r²SCAN predicts that GeSi7C2 (Cm) has an avg. NN distance at the Ge site (4 neighbors) of 2.171 Å. r²SCAN gives Ge (C2/m) an avg. NN distance at the Ge site (4 neighbors) of 2.462 Å. r²SCAN gives Nb2GeO6 (C2/c) an avg. NN distance at the Ge site (4 neighbors) of 2.114 Å.